Relaxed structures from a DFT study of these cases:
- an O vacancy with added H near the interface of amorphous HfO2 on amorphous Al2O3
- an O vacancy near the interface of amorphous HfO2 on amorphous Al2O3

They can include metastable forms and reference structures, such as a clean host or a free molecule. Learned potentials proposed many of the starting structures, and made any amorphous part.

A periodic cell (Al52HHf40O157, charge +1), relaxed in r2SCAN:
250
Lattice="11 0 0 0 11 0 0 0 23.3476" pbc="T T T"
Al 7.807 5.732 0.011
Al 3.311 7.17 0.042
O 0.773 4.511 0.169
Hf 0.061 6.55 0.263
Hf 1.189 9.499 0.345
O 2.429 0.162 0.549
Hf 4.723 2.291 0.467
O 9.696 3.072 0.518
O 3.769 5.461 0.544
O 7.157 7.27 0.617
Hf 8.193 1.844 0.823
Hf 4.523 9.99 0.99
Hf 8.092 8.957 1.072
O 1.761 7.608 1.178
O 10.074 8.24 1.154
O 4.438 7.832 1.339
O 8.622 10.987 1.465
O 7.487 4.979 1.606
O 1.01 1.943 1.695
O 6.336 9.834 1.789
Hf 5.363 5.819 1.87
O 4.423 1.143 2.028
O 5.073 3.759 1.97
O 10.192 5.642 2.021
Hf 0.081 3.771 2.167
O 0.891 9.864 2.362
O 7.074 1.765 2.625
O 3.452 9.933 2.678
Hf 2.352 0.716 2.773
O 1.654 4.419 3.049
Hf 2.894 7.999 3.084
Hf 10.664 8.346 3.159
O 8.445 9.035 3.163
O 3.909 6.284 3.338
Hf 8.439 5.264 3.351
Hf 7.386 10.888 3.369
O 9.546 3.479 3.543
O 6.596 6.462 3.502
Hf 5.286 2.63 3.678
O 1.173 7.183 3.704
O 3.471 1.833 4.144
O 9.418 6.967 4.189
O 7.084 3.969 4.35
O 8.956 0.557 4.497
O 1.25 0.858 4.452
O 4.502 4.228 4.615
Hf 2.597 5.161 4.614
Hf 7.455 7.937 4.734
O 6.347 9.753 4.721
O 3.192 8.508 4.981
O 10.766 9.161 4.989
Hf 8.382 2.51 5.059
O 6.44 1.562 5.164
Hf 10.754 0.11 5.492
O 1.882 3.517 5.571
Hf 5.71 5.558 5.633
O 7.741 6.051 5.755
O 5.746 7.587 5.865
Hf 4.624 9.281 6.023
O 4.156 0.261 6.081
Hf 2.61 1.633 6.099
O 10.036 5.088 6.131
O 1.314 6.058 6.05
Hf 10.508 7.184 6.095
O 10.274 2.09 6.196
O 8.57 8.609 6.225
O 3.805 5.842 6.488
O 1.403 0.027 6.842
O 8.089 3.178 6.917
O 4.31 2.813 6.983
Hf 0.615 4.134 7.015
Hf 5.635 1.24 7.176
O 0.895 8.209 7.325
O 9.885 10.628 7.416
O 7.71 0.829 7.519
O 6.264 5.012 7.519
Hf 8.403 5.114 7.494
Hf 7.907 9.839 7.58
Hf 2.54 6.954 7.653
O 5.863 10.12 7.683
O 1.582 2.438 7.842
O 3.681 8.7 7.844
O 9.569 6.924 7.87
Hf 9.404 1.81 8.091
O 10.05 3.818 8.434
O 1.466 5.347 8.409
Hf 0.625 9.937 8.36
Hf 4.835 4.048 8.577
O 3.846 0.798 8.668
O 5.968 2.383 8.903
O 4.088 5.909 9.283
O 10.97 0.828 9.375
O 8.373 9.252 9.373
Hf 4.261 9.935 9.415
Hf 2.191 1.653 9.605
O 8.348 5.48 9.559
O 3.159 3.519 9.689
O 2.099 10.35 9.752
O 2.211 7.319 9.941
Hf 9.404 7.345 9.87
O 10.968 8.689 9.924
O 8.841 2.199 10.014
O 5.769 8.461 10.012
Hf 2.163 5.233 10.287
O 5.84 10.967 10.406
Hf 9.558 4.074 10.529
O 0.728 3.83 10.593
Hf 5.563 1.92 10.843
O 5.614 4.001 10.785
Hf 4.503 7.143 10.849
O 10.471 6.08 11.051
Hf 7.22 9.623 11.053
O 3.686 1.512 11.246
O 3.619 8.967 11.233
Hf 10.174 0.854 11.287
Hf 1.503 8.897 11.341
O 8.331 7.877 11.493
O 1.244 1.474 11.591
O 8.24 0.264 11.782
O 3.178 5.947 12.002
O 6.098 6.491 12.024
O 8.258 4.487 12.109
Al 6.506 4.759 12.053
O 10.95 10.124 12.104
O 10.108 2.697 12.17
Al 0.816 3.2 12.251
Al 2.7 1.228 12.718
O 6.471 2.075 12.671
Al 10.704 6.311 12.801
O 1.091 7.464 12.843
Al 7.417 7.353 12.945
O 6.771 9.109 12.984
O 0.553 4.789 13.15
O 2.104 10.454 13.197
Al 8.106 1.31 13.328
O 2.207 2.94 13.358
O 4.217 0.639 13.623
Al 2.696 6.621 13.6
O 9.792 0.722 13.725
O 9.015 6.437 13.66
O 6.561 4.557 13.855
Al 0.324 10.651 13.861
Al 8.351 4.539 13.992
O 3.519 8.193 13.98
Al 5.597 1.534 14.129
Al 3.555 10.012 14.23
O 8.544 2.783 14.423
O 6.981 0.47 14.53
O 4.362 5.854 14.452
Al 1.498 4.105 14.687
O 6.719 7.292 14.705
Al 6.812 9.697 14.659
O 0.877 1.183 14.869
Al 10.232 2.088 14.928
Al 4.878 7.518 14.977
Al 5.349 4.597 15.104
O 1.962 5.842 15.059
O 10.846 9.594 15.209
O 5.158 9.473 15.296
O 5.176 2.774 15.368
O 10.816 3.776 15.38
O 8.251 9.135 15.542
Al 8.309 7.26 15.684
O 8.43 5.194 15.813
O 3.077 10.811 15.761
Al 2.196 1.342 16.027
H 7.573 2.787 15.952
O 2.402 3.189 15.972
O 10.03 7.037 16.225
O 9.716 1.139 16.333
Al 9.368 10.337 16.316
Al 10.3 5.156 16.513
Al 0.107 8.414 16.512
O 4.264 7.275 16.646
Al 2.393 6.265 16.788
O 7.31 2.71 16.922
Al 4.322 10.27 16.979
Al 5.461 2.3 17.097
Al 7.31 5.152 17.213
O 1.669 7.907 17.163
O 0.862 5.467 17.332
O 5.377 0.634 17.381
O 7.322 7.055 17.358
Al 8.548 1.543 17.524
O 10.378 9.655 17.633
O 8.02 10.894 17.555
O 2.599 1.552 17.726
Al 2.592 3.392 17.752
Al 5.567 7.587 17.776
O 3.299 5.131 17.877
O 5.487 9.283 17.984
O 9.795 4.428 18.055
O 2.951 10.066 18.19
O 4.543 3.127 18.383
Al 4.966 4.92 18.52
Al 6.793 10.281 18.636
Al 2.124 8.65 18.703
O 1.296 3.52 18.976
Al 0.277 4.982 19.015
O 7.628 5.126 18.968
O 8.997 2.092 19.063
Al 2.715 0.505 19.243
O 5.368 6.566 19.158
Al 10.717 10.377 19.229
Al 7.993 7.016 19.282
O 7.575 8.863 19.446
O 0.872 0.664 19.507
Al 8.866 3.888 19.527
O 9.683 6.997 19.556
O 0.71 9.006 19.709
O 3.092 7.903 19.937
O 1.116 6.263 19.963
O 6.695 0.442 20.065
Al 1.048 2.308 20.234
O 2.8 1.967 20.307
O 5.351 4.449 20.306
O 9.46 10.835 20.36
Al 8.24 1.32 20.522
Al 3.986 3.209 20.472
Al 0.006 7.571 20.479
O 3.802 10.634 20.522
O 10.328 4.169 20.552
Al 2.688 6.315 20.801
O 7.87 3.108 20.85
Al 5.732 6.106 21.029
O 7.263 6.997 20.991
O 2.981 4.534 21.146
Al 7.258 8.745 21.188
Al 3.992 8.889 21.152
Al 5.295 0.308 21.266
O 5.117 2.251 21.441
O 5.676 9.386 21.546
Al 6.429 3.502 21.68
O 4.331 6.974 21.729
O 0.528 2.402 21.937
Al 9.548 10.666 22.117
O 0.095 8.092 22.188
O 8.468 1.041 22.294
Al 10.403 3.862 22.36
O 6.416 5.117 22.432
O 1.949 6.353 22.442
O 8.408 9.33 22.406
O 9.464 5.537 22.721
O 3.124 8.972 22.781
Al 2.52 4.572 22.933
O 0.082 10.956 22.887
O 5.173 0.398 23.043
O 2.863 2.808 23.244
Al 1.38 1.556 23.311
O 6.649 2.743 23.324

A periodic cell (Al52HHf40O157, charge +1), relaxed in r2SCAN:
250
Lattice="11 0 0 0 11 0 0 0 23.3476" pbc="T T T"
Al 3.322 7.171 0.039
O 0.777 4.516 0.159
Hf 0.062 6.556 0.254
Hf 1.208 9.509 0.347
O 2.439 0.17 0.538
Hf 4.727 2.28 0.451
O 9.696 3.072 0.515
O 3.772 5.463 0.543
O 7.144 7.269 0.587
Hf 8.196 1.836 0.815
Hf 4.531 9.993 0.998
Hf 8.087 8.945 1.092
O 1.762 7.616 1.173
O 10.071 8.232 1.153
O 4.442 7.831 1.343
O 8.619 10.977 1.46
O 7.486 4.984 1.59
O 1.016 1.947 1.685
O 6.335 9.824 1.811
Hf 5.368 5.813 1.862
O 4.43 1.131 2.014
O 5.076 3.749 1.954
O 10.196 5.64 2.012
Hf 0.086 3.773 2.16
O 0.883 9.879 2.35
O 7.078 1.762 2.614
O 3.441 9.931 2.673
Hf 2.357 0.722 2.766
O 1.66 4.418 3.045
Hf 2.906 7.992 3.085
Hf 10.672 8.351 3.152
O 8.456 9.039 3.172
Hf 8.444 5.266 3.336
O 3.92 6.276 3.335
Hf 7.39 10.892 3.379
O 9.553 3.481 3.533
O 6.607 6.468 3.488
Hf 5.299 2.626 3.666
O 1.181 7.189 3.701
O 3.488 1.823 4.138
O 9.428 6.965 4.179
O 7.091 3.966 4.334
O 1.263 0.861 4.446
O 8.973 0.56 4.484
O 4.514 4.218 4.61
Hf 2.611 5.152 4.61
Hf 7.466 7.933 4.734
O 6.36 9.751 4.733
Hf 8.394 2.51 5.046
O 3.212 8.508 4.977
O 10.776 9.162 4.983
O 6.455 1.55 5.143
Hf 10.768 0.11 5.483
O 1.901 3.509 5.567
Hf 5.718 5.552 5.628
O 7.751 6.043 5.739
O 5.762 7.581 5.868
O 1.327 6.05 6.041
Hf 4.641 9.275 6.028
O 4.174 0.256 6.087
Hf 2.628 1.628 6.098
O 10.053 5.085 6.117
Hf 10.527 7.18 6.081
O 10.291 2.091 6.18
O 8.582 8.604 6.224
O 3.816 5.851 6.467
O 1.419 0.022 6.831
O 8.098 3.174 6.903
O 4.333 2.807 6.989
Hf 0.63 4.128 7.006
Hf 5.652 1.237 7.176
O 0.917 8.205 7.311
O 9.901 10.624 7.408
O 7.728 0.82 7.484
O 6.274 5.003 7.508
Hf 8.418 5.111 7.474
Hf 2.555 6.95 7.641
Hf 7.92 9.834 7.58
O 5.877 10.118 7.695
O 1.599 2.43 7.84
O 3.698 8.692 7.845
O 9.588 6.924 7.854
Hf 9.418 1.8 8.072
O 10.062 3.813 8.413
O 1.497 5.335 8.396
Hf 0.642 9.933 8.35
Hf 4.87 4.032 8.597
O 3.861 0.793 8.681
O 5.991 2.358 8.915
O 4.113 5.898 9.287
O 10.987 0.822 9.365
O 8.386 9.264 9.38
Hf 4.276 9.929 9.419
O 8.353 5.485 9.528
Hf 2.206 1.65 9.607
O 3.184 3.502 9.692
O 2.113 10.339 9.748
O 2.23 7.309 9.939
Hf 9.408 7.34 9.855
O 10.983 8.677 9.903
O 8.837 2.184 9.975
O 5.788 8.454 10.017
Hf 2.19 5.227 10.275
O 5.836 10.951 10.436
Hf 9.561 4.062 10.497
O 0.759 3.822 10.561
O 5.617 3.997 10.774
Hf 5.577 1.909 10.868
Hf 4.525 7.137 10.854
O 10.495 6.068 11.004
Hf 7.234 9.613 11.068
O 3.633 8.957 11.236
Hf 10.165 0.838 11.266
O 3.706 1.494 11.286
Hf 1.513 8.885 11.326
O 8.353 7.871 11.495
O 1.256 1.461 11.59
O 8.222 0.29 11.773
O 8.248 4.455 12.039
Al 6.512 4.764 12.037
O 3.2 5.928 12.011
O 6.117 6.503 12.031
O 10.121 2.684 12.093
O 10.947 10.102 12.085
Al 0.816 3.18 12.206
Al 2.697 1.229 12.74
O 6.427 2.085 12.712
Al 10.704 6.305 12.754
O 1.106 7.444 12.826
Al 7.46 7.338 12.975
O 6.823 9.104 13.014
O 0.515 4.767 13.119
O 2.107 10.45 13.178
Al 8.105 1.349 13.319
O 2.184 2.954 13.356
O 9.044 6.364 13.584
Al 2.733 6.621 13.602
O 9.803 0.72 13.694
O 4.151 0.71 13.776
O 6.599 4.594 13.833
Al 0.3 10.632 13.835
Al 8.381 4.552 13.946
O 3.536 8.19 13.972
Al 5.59 1.579 14.221
Al 3.536 9.993 14.23
O 8.649 2.823 14.29
O 6.999 0.512 14.542
O 4.38 5.885 14.512
Al 1.442 4.138 14.601
O 6.74 7.27 14.745
Al 6.827 9.746 14.668
O 0.869 1.171 14.871
Al 10.216 2.095 14.912
O 1.953 5.826 15.042
Al 4.894 7.558 15.01
Al 5.49 4.728 15.163
O 10.814 9.618 15.206
O 5.168 9.491 15.273
O 5.128 2.918 15.383
O 10.886 3.748 15.423
H 3.443 3.154 15.557
O 8.214 9.167 15.609
O 8.436 5.177 15.809
O 2.947 10.588 15.795
O 2.517 3.177 15.904
Al 8.22 7.283 15.857
Al 2.116 1.1 16.073
O 9.985 7.062 16.23
O 9.653 1.196 16.323
Al 9.319 10.4 16.34
Al 10.257 5.161 16.482
Al 0.062 8.442 16.508
O 4.306 7.381 16.689
Al 2.312 6.267 16.785
Al 4.341 10.231 16.96
O 5.188 0.743 17.058
Al 5.505 2.387 17.129
O 1.64 7.924 17.148
O 7.225 2.866 17.292
Al 7.468 4.723 17.271
O 0.787 5.494 17.333
Al 8.493 1.656 17.533
O 7.35 7.126 17.462
O 10.35 9.701 17.63
O 7.981 10.978 17.576
O 2.441 1.547 17.707
Al 2.58 3.371 17.826
O 3.264 5.135 17.808
Al 5.622 7.635 17.821
O 9.696 4.383 17.996
O 5.568 9.365 18.023
O 2.985 10.077 18.224
O 4.431 3.132 18.382
Al 4.958 4.958 18.455
Al 2.13 8.655 18.69
Al 6.945 10.207 18.73
O 1.218 3.556 18.951
Al 0.185 5.048 19.022
O 7.63 5.107 19.019
O 9.114 2.046 19.098
O 5.322 6.58 19.169
Al 10.705 10.382 19.238
Al 2.693 0.502 19.273
Al 8.041 6.942 19.26
O 9.76 6.846 19.507
O 7.715 8.825 19.506
O 0.867 0.647 19.559
Al 8.857 3.838 19.552
O 0.688 8.988 19.669
O 3.082 7.929 19.948
O 1.155 6.258 19.952
O 6.716 0.436 20.06
O 2.774 2.014 20.248
Al 1.005 2.329 20.213
O 5.365 4.431 20.259
Al 3.995 3.22 20.443
O 9.455 10.792 20.383
Al 8.277 1.293 20.522
O 10.311 4.181 20.55
Al 0.027 7.549 20.46
O 3.789 10.662 20.559
O 7.86 3.059 20.84
Al 2.711 6.325 20.801
Al 5.732 6.086 20.995
O 7.286 6.952 20.979
O 3.003 4.543 21.139
Al 7.285 8.687 21.224
Al 4 8.898 21.151
Al 5.314 0.302 21.258
O 5.101 2.239 21.425
O 5.7 9.373 21.487
Al 6.422 3.485 21.657
O 4.343 6.972 21.723
O 0.523 2.413 21.928
Al 9.553 10.64 22.138
O 0.081 8.084 22.165
O 8.485 1.024 22.299
Al 10.402 3.87 22.363
O 6.405 5.096 22.411
O 1.957 6.36 22.438
O 8.411 9.311 22.433
O 9.462 5.535 22.717
O 3.146 8.975 22.786
Al 2.527 4.574 22.922
O 0.093 10.955 22.884
O 5.203 0.38 23.037
O 2.866 2.807 23.231
Al 1.381 1.562 23.299
O 6.651 2.728 23.305
Al 7.795 5.728 23.333

A periodic cell (Al52HHf40O157, charge +1), relaxed in r2SCAN:
250
Lattice="11 0 0 0 11 0 0 0 23.3476" pbc="T T T"
Al 7.804 5.735 0.013
Al 3.313 7.175 0.029
O 0.765 4.526 0.144
Hf 0.061 6.565 0.26
Hf 1.199 9.517 0.342
O 2.425 0.181 0.534
Hf 4.703 2.311 0.455
O 9.682 3.094 0.5
O 3.768 5.463 0.528
O 7.146 7.265 0.635
Hf 8.183 1.859 0.817
Hf 4.524 10.001 0.983
Hf 8.078 8.958 1.082
O 1.756 7.619 1.166
O 10.064 8.247 1.153
O 4.434 7.839 1.33
O 8.612 10.997 1.466
O 7.485 4.97 1.601
O 0.995 1.951 1.678
O 6.327 9.838 1.803
Hf 5.361 5.83 1.862
O 4.409 1.162 2.02
O 5.069 3.769 1.964
O 10.187 5.648 2.007
Hf 0.075 3.779 2.152
O 0.886 9.88 2.35
O 7.064 1.774 2.62
O 3.441 9.945 2.66
Hf 2.35 0.736 2.76
O 1.646 4.422 3.046
Hf 2.892 8.007 3.075
Hf 10.661 8.366 3.154
O 8.449 9.046 3.168
Hf 8.438 5.268 3.341
O 3.903 6.289 3.323
Hf 7.393 10.904 3.371
O 9.547 3.483 3.533
O 6.599 6.467 3.497
Hf 5.287 2.639 3.671
O 1.169 7.198 3.696
O 3.475 1.844 4.142
O 9.42 6.969 4.18
O 1.256 0.877 4.447
O 7.091 3.979 4.352
O 8.963 0.577 4.497
O 4.507 4.237 4.614
Hf 2.599 5.164 4.608
Hf 7.458 7.939 4.731
O 6.368 9.766 4.737
O 3.198 8.529 4.963
O 10.77 9.18 4.981
Hf 8.387 2.526 5.066
O 6.448 1.575 5.162
Hf 10.762 0.127 5.487
O 1.893 3.524 5.578
Hf 5.709 5.565 5.641
O 7.74 6.06 5.765
O 5.749 7.597 5.859
O 1.308 6.059 6.043
Hf 4.629 9.292 6.015
O 4.17 0.274 6.07
Hf 2.62 1.64 6.101
O 10.033 5.081 6.129
Hf 10.503 7.182 6.08
O 10.281 2.108 6.207
O 8.592 8.603 6.215
O 3.799 5.877 6.46
O 1.411 0.034 6.836
O 8.089 3.185 6.928
O 4.328 2.828 6.998
Hf 0.616 4.136 7.017
Hf 5.642 1.249 7.18
O 0.891 8.213 7.314
O 9.893 10.643 7.403
O 7.718 0.842 7.513
O 6.259 5.016 7.526
Hf 8.402 5.115 7.499
Hf 7.912 9.854 7.546
Hf 2.536 6.961 7.637
O 5.867 10.128 7.674
O 1.589 2.444 7.848
O 3.677 8.707 7.827
O 9.572 6.912 7.859
Hf 9.408 1.822 8.104
O 1.475 5.356 8.408
Hf 0.625 9.944 8.35
O 10.06 3.827 8.452
O 3.841 0.799 8.643
Hf 4.862 4.03 8.612
O 5.978 2.362 8.93
O 4.108 5.894 9.294
O 8.393 9.277 9.332
O 10.97 0.832 9.378
Hf 4.26 9.94 9.396
Hf 2.207 1.649 9.603
O 8.352 5.468 9.569
O 3.166 3.516 9.7
O 2.104 10.355 9.74
Hf 9.421 7.352 9.842
O 2.248 7.323 9.944
O 10.986 8.686 9.912
O 8.841 2.222 10.029
O 5.758 8.457 9.983
Hf 2.184 5.233 10.285
O 5.84 10.965 10.378
O 0.725 3.863 10.602
Hf 9.561 4.09 10.551
O 5.644 3.978 10.815
Hf 4.489 7.159 10.844
Hf 5.597 1.901 10.888
Hf 7.221 9.625 11.001
O 10.457 6.111 11.067
O 3.709 1.502 11.247
O 3.632 8.991 11.231
Hf 10.197 0.857 11.296
Hf 1.526 8.904 11.336
O 8.252 7.851 11.375
O 1.265 1.488 11.592
O 8.271 0.234 11.758
O 3.189 5.937 12.012
O 6.067 6.496 12.043
Al 6.472 4.779 12.095
O 10.987 10.117 12.088
O 10.122 2.705 12.172
O 8.258 4.57 12.207
Al 0.821 3.221 12.255
Al 2.724 1.227 12.725
O 6.505 1.992 12.708
Al 10.721 6.37 12.807
O 1.135 7.482 12.844
Al 7.415 7.39 12.873
O 6.805 9.127 12.954
O 0.549 4.822 13.157
O 2.135 10.441 13.204
Al 8.117 1.18 13.35
O 2.214 2.952 13.357
O 4.242 0.638 13.637
Al 2.711 6.607 13.616
O 9.078 6.791 13.631
O 9.829 0.65 13.715
O 6.464 4.439 13.87
Al 0.357 10.613 13.864
Al 8.219 4.275 14.013
O 3.555 8.172 13.984
Al 5.64 1.494 14.201
Al 3.588 10.002 14.241
O 8.582 2.633 14.385
O 4.364 5.811 14.512
O 7.002 0.377 14.564
Al 1.516 4.093 14.681
O 6.734 7.309 14.666
Al 6.824 9.604 14.67
O 0.903 1.156 14.865
Al 10.25 2.029 14.923
Al 4.887 7.476 15.001
O 1.943 5.838 15.082
Al 5.337 4.543 15.22
O 10.857 9.574 15.221
Al 8.474 7.153 15.346
O 5.174 9.444 15.329
O 10.84 3.727 15.352
O 5.208 2.693 15.47
O 8.269 9.074 15.598
O 8.438 5.165 15.655
O 3.116 10.82 15.769
Al 2.218 1.344 16.025
O 2.411 3.194 15.982
O 10.058 6.978 16.181
Al 9.351 10.35 16.341
O 9.729 1.137 16.361
Al 10.323 5.115 16.427
Al 0.085 8.392 16.518
O 4.235 7.275 16.666
Al 2.359 6.24 16.814
Al 4.321 10.275 17.011
Al 5.53 2.294 17.216
Al 7.642 4.6 17.239
O 1.637 7.875 17.186
H 7.658 8.213 17.234
O 7.264 2.805 17.319
O 0.791 5.437 17.365
O 5.389 0.614 17.51
Al 8.549 1.606 17.547
O 7.333 7.315 17.45
O 10.339 9.617 17.644
O 8.006 10.933 17.564
O 2.57 1.543 17.731
Al 2.573 3.379 17.774
Al 5.485 7.597 17.83
O 9.553 4.345 17.859
O 3.275 5.124 17.896
O 5.457 9.285 18.037
O 2.927 10.06 18.187
O 4.482 3.12 18.436
Al 5.012 4.914 18.465
Al 6.74 10.359 18.641
Al 2.107 8.646 18.706
O 1.198 3.508 18.948
Al 0.229 5.016 19.044
O 7.612 5.178 18.961
O 9.13 2.055 19.116
Al 2.706 0.5 19.245
O 5.342 6.55 19.173
Al 10.695 10.361 19.233
Al 7.992 7.014 19.304
O 0.869 0.628 19.514
Al 8.819 3.857 19.54
O 9.707 6.942 19.505
O 7.584 8.921 19.461
O 0.692 8.993 19.706
O 3.095 7.917 19.932
O 1.127 6.27 19.959
O 6.7 0.469 20.099
Al 1.02 2.278 20.201
O 2.771 1.984 20.289
O 5.382 4.441 20.295
Al 3.989 3.215 20.416
O 9.46 10.797 20.387
Al 8.271 1.3 20.527
O 10.266 4.26 20.502
Al 10.998 7.561 20.474
O 3.802 10.649 20.519
O 7.843 3.082 20.828
Al 2.706 6.321 20.785
Al 5.734 6.104 21.018
O 7.258 7.026 20.991
O 2.994 4.544 21.12
Al 3.992 8.903 21.149
Al 7.249 8.781 21.186
Al 5.287 0.333 21.275
O 5.082 2.26 21.441
O 5.666 9.405 21.564
Al 6.406 3.505 21.662
O 4.337 6.984 21.723
O 0.485 2.434 21.896
Al 9.548 10.658 22.139
O 0.07 8.094 22.178
O 8.488 1.05 22.302
Al 10.384 3.895 22.339
O 6.426 5.122 22.42
O 1.952 6.365 22.424
O 8.391 9.338 22.427
O 9.457 5.553 22.709
O 3.122 8.983 22.776
Al 2.516 4.581 22.904
O 0.091 10.978 22.882
O 5.175 0.417 23.05
O 2.836 2.816 23.229
Al 1.354 1.571 23.286
O 6.637 2.747 23.308
